rev-vdW-DF2 predicts that interstitial P in the subsurface of Si-terminated TaSi2(10-12) (1.0 P atoms/nm², most stable site up to 2.15 Å deep) (remark: a host atom moved far off its site; metastable, as a structure with a displaced host atom lies over 1 eV lower) has a P height above the topmost atoms of the clean surface of -2.25 angstrom, a distance from the phosphorus atom to its nearest silicon neighbor of 2.25 angstrom, a distance from the phosphorus atom to its nearest tantalum neighbor of 2.32 angstrom and a Bader charge on P of -1.36 e.
rev-vdW-DF2 gives an interstitial P atom beneath the Pd(100) surface (1.6 P atoms/nm², most stable site up to 2.15 Å deep) (remark: a host atom moved far off its site; metastable, as a structure with a displaced host atom lies lower) a P height above the topmost atoms of the clean surface of -0.85 angstrom, a distance from the phosphorus atom to its nearest palladium neighbor of 2.13 angstrom and a Bader charge on P of 0.53 e.